amorphous Si2N2O with 1.7 NH2, 3.4 OH and 3.4 NH per nm², after adsorbing 3.4 HF per nm², 1.18 nm² cell by r2SCAN+rVV10 (remark: a rebuilt layer, which a real surface needn't reach; from a provisional projection; one patch of a glass that a learned potential made; the starting surface has a lower form) -> mean ICOHP of the intact back bonds to N, O before the modification (surface Si bonded to 1 F of the added atoms) -8.41 eV, mean ICOHP of the intact back bonds to N, O after the modification (surface Si bonded to 1 F of the added atoms) -8.79 eV